Calculated properties

* Na2CrO4 (Cmcm, no. 63): r2SCAN+U B_0 45 GPa